Q: What does r²SCAN+rVV10 give for monoclinic Hf2Te in C2/m, monoclinic?
A: The mass density is 11.32 g cm⁻³, the energy relative to competing phases is 10 meV/atom, the E_coh per atom is 5.87 eV/atom and the N(EF) is 0.61 per eV per atom.

Task: estimate the r2SCAN result for orthorhombic Fe3TiO8 in Immm, orthorhombic.
Answer: mass density 4.74 g cm⁻³, energy relative to competing phases 38 meV/atom and E_coh per atom 5.31 eV/atom

Q: What does optB86b-vdW give for monoclinic SnGe2As3 in C2/m, monoclinic?
A: The mass density is 5.44 g cm⁻³, the energy relative to competing phases is 38 meV/atom and the N(EF) is 0.01 per eV per atom.

Q: What does r²SCAN+U give for triclinic Ba8LaCr7F40 in P1, triclinic?
A: The mass density is 4.87 g cm⁻³ and the energy relative to competing phases is 27 meV/atom.